1. gas-phase dissociative electron attachment e⁻ + SiMe2F(NHSiMe3) → SiMe2(NHSiMe3)⁻ + F: PBE0-D3(BJ)//ωB97X-D3(BJ) (remark: not checked against measurements) thermochemical threshold at 0 K 5.81 eV